Computed values

r2SCAN gives Mn impurity at the (10-12) symmetric tilt boundary with [1-210] tilt axis in hexagonal close-packed Ru (area per solute atom of 0.69 nm²) (remark: this method missed its lab check) a solute binding energy at the most stable site relative to a substitutional site in bulk Ru, negative if bound of -0.38 eV.